When an Sn atom occupying an Ti site in amorphous Ti₄₂Si₈N₅₀ (averaged over the different sites) is calculated with PBEsol on r2SCAN geometries (remark: not checked against measurements; a learned potential made the glass; sites were chosen for an easy hop of the host's atom), the Em into a neighbouring V_Ti is 0.48 eV.
When N at the Σ13 (431) symmetric tilt grain boundary about [1̄11] in fcc Cu (1 solute atom per 0.98 nm²) is calculated with r²SCAN (remark: not checked against measurements), the segregation energy of the interstitial solute to the free surface, referenced to an interstitial site in bulk Cu, most favourable site on either fracture surface (negative favours segregation) is -1.02 eV.
When a shorted capacitor of wurtzite ZnO (0001) between Ta-ended TaN(111) electrodes (8 cation planes thick, rock-salt TaN strained to fit the film, single domain) is calculated with LDA on r2SCAN+rVV10 geometries (remark: not checked against measurements; an interface reacted; sensitive to the k-mesh; carriers spilled into the film in r2SCAN+rVV10, so barriers and fields reflect a pinned band edge, not the interface), the out-of-plane internal field E_int in the film (positive if parallel to the polarization) is 0.1 MV/cm.
When antipolar orthorhombic (Pbca) ZrO₂ doped with 12.5 cat.% Ti (fully relaxed, single Zr₂₈Ti₄O₆₄ SQS) is calculated with LDA (remark: not checked against measurements), the shortest lattice parameter of the pseudocubic cell is 4.943 angstrom, the middle pseudocubic lattice parameter is 4.997 angstrom and the longest pseudocubic lattice constant is 5.174 angstrom.
We ran r²SCAN on an O atom (bonded to 2 Ga and 2 Zn; to 2 Ga and 1 Zn without the defect; 3.04 Å from the defect) at an O vacancy (charge 0; the missing O was bonded to 1 In and 2 Ga; nearest metals Ga at 1.5 Å, Ga at 1.6 Å, In at 2.7 Å, Zn at 3.3 Å and In at 3.5 Å) in a-InGaZnO (In:Ga:Zn = 1:3:2) (remark: such values missed their lab check; a learned potential made the glass) and found that its ¹⁷O C_Q is 3.58 MHz and its EFG asymmetry parameter η is 0.88.
We ran r²SCAN on an O atom (bonded to 3 In and 1 Zn; 2.44 Å from the defect) at interstitial H (charge +1; as a hydroxyl; nearest metals Zn at 2.2 Å, In at 2.5 Å, In at 2.6 Å, In at 2.7 Å and In at 2.9 Å) in amorphous In-Ga-Zn oxide (In:Ga:Zn = 10:1:1) (remark: not checked against measurements; a learned potential made the glass; without the cell's charged background, about 0.2 eV higher per unit of positive charge; with the core hole its sign may differ) and found that its initial-state chemical shift of the O 1s binding energy from its mean in the defect-free film is -0.55 eV and its initial-state oxygen 1s core-electron binding energy minus that of the same atom without the defect is 0.01 eV.
We ran PBEsol on Al₀.₇₅Sc₀.₂₅N (wurtzite), Y content 2.08% of cation sites (fully relaxed, single Al₃₅Sc₁₂YN₄₈ SQS, single domain) (remark: not checked against measurements) and found that its elastic tensor component C11 is 304 GPa, its elastic tensor component C12 is 144 GPa, its elastic tensor component C13 is 128 GPa, its elastic tensor component C33 is 221 GPa and its elastic tensor component C44 is 95 GPa.
We ran PBEsol (partly with r2SCAN force constants) + T-matrix and Boltzmann transport on a Ca_{C} center in cubic diamond (carbon) (charge state -2, free-carrier scattering neglected) (remark: the same calculation in r2SCAN missed its lab check on dopants that give free carriers; rough, as it's largely extrapolated to long waves; from a small supercell, whose images affect the defect strongly) and found that its lattice part of the thermal conductivity at 300 K with 1 × 10²¹ defects per cm³ is 98.1 W m⁻¹ K⁻¹.